Calculated properties

formula, case, method, result
the transition state of the gas-phase ligand exchange MoOCl3 + SiH2Cl2 → MoH(O)Cl2 + SiHCl3, doublet path, ωB97X-D3(BJ), Mo-Cl distance (breaking bond) 2.40 Å; Mo-Cl Mayer bond order (breaking bond) 0.65; Si-H distance (breaking bond) 1.63 Å; Si-H Mayer bond order (breaking bond) 0.46; Mo-H distance (forming bond) 1.80 Å; Mo-H Mayer bond order (forming bond) 0.45
TS of the protolysis MoCl3F2(g) + HF(g) → MoCl2F3(g) + HCl(g), via the spin-doublet route, ωB97X-D3(BJ), Mo-Cl distance (breaking bond) 2.57 Å; Mo-Cl Mayer bond order (breaking bond) 0.58; H-F distance (breaking bond) 1.29 Å; H-F Mayer bond order (breaking bond) 0.30; Mo-F distance (forming bond) 2.05 Å; Mo-F Mayer bond order (forming bond) 0.51
gas-phase abstraction MoCp2Cl2 + H → MoCp2Cl + HCl, -, ωB97X-D3(BJ), Mo-Cl distance (reacting bond in the first reactant) 2.44 Å; Mo-Cl Mayer bond order (reacting bond in the first reactant) 0.91; Hirshfeld charge on the Mo in the first reactant 0.50 e
reactant complex of the gas-phase protolysis Mo((CH3)3CN)2Cl2 + CH3OH → Mo((CH3)3CN)2(CH3O)Cl + HCl, 2S+1 = 1, ωB97X-D3(BJ), Mo-Cl distance (bond that the reaction breaks) 2.37 Å; Mo-Cl Mayer bond order (bond that the reaction breaks) 0.85; H-O distance (bond that the reaction breaks) 0.97 Å; H-O Mayer bond order (bond that the reaction breaks) 0.92; Mo-O distance (bond that the reaction forms) 2.31 Å; Mo-O Mayer bond order (bond that the reaction forms) 0.33